## gas-phase reaction SiH2I2 + HF → SiH2FI + HI
CCSD(T)//PBE0-D3(BJ) results
remark: not checked against measurements; the barrier from the reactants' complex may be much higher
activation enthalpy at 298 K (one step, from separated reactants): 110.1 kJ/mol

## the gas-phase reaction TeH(NHtBu) → Te + tBuNH2
PBE0-D3(BJ) results
remark: not checked against measurements; the products need a change of spin
activation enthalpy at 298 K (one step): 135.8 kJ/mol
activation entropy at 298 K and 1 bar (one step): -2 J/(mol K)

## gas-phase reaction Co(iPr-amd)2 → Co(iPr-amd)(CH3) + CH3CH(CH3)NCNCH(CH3)CH3, iPr-amd: N,N'-diisopropylacetamidinate
PBE0-D3(BJ) results
remark: the same calculation in ωB97M-V missed its lab check on main-group barriers; the saddle lies below the separated products; a bond opens before this saddle, over an unknown barrier
activation enthalpy at 298 K (one step): 229.4 kJ/mol
activation entropy at 298 K and 1 bar (one step): 2 J/(mol K)

## metathesis reaction SiH(CH3)3 + AlCl3 → SiHCl(CH3)2 + Al(CH3)Cl2 in the gas phase
r²SCAN-D4//ωB97X-D3(BJ) results
remark: not checked against measurements
activation enthalpy at 298 K (from separated reactants, singlet path): 101.4 kJ/mol

## gas-phase reaction GeH3(NMe2) → GeH2 + HNMe2
ωB97M-V//PBE0-D3(BJ) results
remark: not checked against measurements
activation enthalpy at 298 K (one step): 217.9 kJ/mol
Gibbs energy of activation at 298 K and 1 bar (one step): 217 kJ/mol
Gibbs energy of activation at 500 K and 1 bar (one step): 217 kJ/mol
Gibbs energy of activation at 700 K and 1 bar (one step): 218 kJ/mol

## gas-phase reaction SbH2(OiPr) → SbH2(OH) + propene
ωB97M(2)//PBE0-D3(BJ) results
remark: not checked against measurements
activation enthalpy at 298 K (one step): 249.0 kJ/mol

## gas-phase reaction SiH2I2 + N2H4 → SiHI2NHNH2 + H2
PBE0-D3(BJ)//ωB97X-D3(BJ) results
remark: the same calculation in ωB97M-V missed its lab check on activation energies
activation enthalpy at 298 K (from separated reactants, singlet path): 109.4 kJ/mol

## the gas-phase reaction HN(CH3)2 + cyclo[CH2SiH2CH2SiH2] → CH3N(CH3)SiH2CH2SiH2CH3, second reactant: a molecular model of a carbosilane ring of two Si; surface modeled: a low-k organosilicate
CCSD(T)//ωB97X-D3(BJ) results
remark: not checked against measurements
activation enthalpy at 298 K (from separated reactants, singlet path): 94.9 kJ/mol

## the gas-phase protolysis Rh(acac)3 + CH3OH → Rh(CH3O)(acac)2 + Hacac, Hacac: acetylacetone (enol), acac: acetylacetonate
PBE0-D3(BJ)//ωB97X-D3(BJ) results
remark: the same calculation in ωB97M-V missed its lab check on activation energies; the saddle lies below the separated products
activation enthalpy at 298 K (from separated reactants, singlet path): 68.5 kJ/mol

## gas-phase reaction ZnMe(NHtBu) → ZnMe(NH2) + Me2C=CH2
ωB97M-V//PBE0-D3(BJ) results
remark: not checked against measurements
activation enthalpy at 298 K (one step): 268.9 kJ/mol
Gibbs energy of activation at 298 K and 1 bar (one step): 270 kJ/mol
Gibbs energy of activation at 500 K and 1 bar (one step): 270 kJ/mol
Gibbs energy of activation at 700 K and 1 bar (one step): 271 kJ/mol

## the gas-phase reaction MoO2(acac)2 → MoO2(CH3C(O)CHC(CH2)O) + Hacac, Hacac: acetylacetone (enol), acac: acetylacetonate
optB88-vdW//PBE0-D3(BJ) results
remark: the same calculation in ωB97M-V missed its lab check on main-group barriers; the saddle lies below the separated products
activation enthalpy at 298 K (one step): 155.3 kJ/mol

## the gas-phase reaction Ge(tBu)Cl3 → GeHCl3 + Me2C=CH2
CCSD(T)//PBE0-D3(BJ) results
remark: not checked against measurements
activation enthalpy at 298 K (one step): 366.3 kJ/mol

## metathesis reaction Si(OCH3)4 + Si2H6 → SiH(OCH3)3 + CH3OSiH2SiH3 in the gas phase
ωB97M-V//ωB97X-D3(BJ) results
remark: not checked against measurements
activation enthalpy at 298 K (from separated reactants, singlet path): 106.4 kJ/mol

## gas-phase reaction MoO2Br2 + SiH3OH → MoO2(OSiH3)Br + HBr, second reactant: a molecular model of a lone silanol, in its smallest model; surface modeled: silica
CCSD(T)//ωB97X-D3(BJ) results
remark: not checked against measurements; its basis overbinds saddles with such heavy atoms, so the barrier is probably too low
activation enthalpy at 298 K (from separated reactants, singlet path): 34.8 kJ/mol

## the gas-phase reaction Ru(C6H6) + Si(OH)(NH2)3 → RuH(OSi(NH2)3)(C6H6), second reactant: a molecular model of a silanol on nitride; surface modeled: silicon nitride
PW6B95-D3(BJ)//ωB97X-D3(BJ) (ωB97X-V for some structures) results
remark: not checked against measurements; another of the model's groups binds in the highest saddle, which may lie too low
activation enthalpy at 298 K (from separated reactants, triplet path): 2.2 kJ/mol

## the gas-phase reaction RuCp2 + NH3 → RuCp(NH2) + CpH
r²SCAN-D4//PBE0-D3(BJ) results
remark: not checked against measurements; the saddle lies below the separated products; the barrier from the reactants' complex may be much higher
activation enthalpy at 298 K (one step, from separated reactants): 195.1 kJ/mol

## gas-phase reaction WOCl4 + HF → WOFCl3 + HCl
PBE0-D3(BJ) results
remark: not checked against measurements; the barrier from the reactants' complex may be much higher
activation enthalpy at 298 K (one step, from separated reactants): 24.4 kJ/mol
activation entropy at 298 K and 1 bar (one step, from separated reactants): -142 J/(mol K)

## gas-phase reaction Si(nPr)Cl3 + NH3 → Si(nPr)Cl2(NH2) + HCl
CCSD(T)//PBE0-D3(BJ) results
remark: not checked against measurements; the barrier from the reactants' complex may be much higher
activation enthalpy at 298 K (one step, from separated reactants): 58.3 kJ/mol

## the gas-phase reaction ReO3Et → ReO3H + C2H4
CCSD(T)//PBE0-D3(BJ) results
remark: not checked against measurements
activation enthalpy at 298 K (one step): 253.0 kJ/mol

## gas-phase reaction IrHBr2 → IrBr + HBr
CCSD(T)//PBE0-D3(BJ) results
remark: not checked against measurements; the saddle lies below the separated products; the program warned about an electronic state
activation enthalpy at 298 K (one step): 115.2 kJ/mol

## gas-phase reaction SiHCl3 → SiCl2 + HCl
PBE0-D3(BJ) results
remark: not checked against measurements
activation enthalpy at 298 K (one step): 272.1 kJ/mol
activation entropy at 298 K and 1 bar (one step): 19 J/(mol K)

## gas-phase reaction SiCl(CH3)3 + SiF(OSiH3)3 → SiF(CH3)3 + SiCl(OSiH3)3, second reactant: a molecular model of a fluoride; surface modeled: silica
PW6B95-D3(BJ)//ωB97X-D3(BJ) results
remark: not checked against measurements
activation enthalpy at 298 K (from separated reactants, singlet path): 142.5 kJ/mol

## the gas-phase reaction BH2(NHtBu) → BH2(NH2) + Me2C=CH2
ωB97M-V//PBE0-D3(BJ) results
remark: not checked against measurements
activation enthalpy at 298 K (one step): 333.2 kJ/mol
Gibbs energy of activation at 298 K and 1 bar (one step): 326 kJ/mol
Gibbs energy of activation at 500 K and 1 bar (one step): 321 kJ/mol
Gibbs energy of activation at 700 K and 1 bar (one step): 315 kJ/mol

## gas-phase reaction Ti(NEt2)4 + H2S → Ti(NEt2)3(SH) + HNEt2
ωB97M-V//PBE0-D3(BJ) results
remark: not checked against measurements; the barrier from the reactants' complex may be much higher
activation enthalpy at 298 K (one step, from separated reactants): 5.9 kJ/mol
Gibbs energy of activation at 298 K and 1 bar (one step, from separated reactants): 57 kJ/mol
Gibbs energy of activation at 500 K and 1 bar (one step, from separated reactants): 91 kJ/mol
Gibbs energy of activation at 700 K and 1 bar (one step, from separated reactants): 124 kJ/mol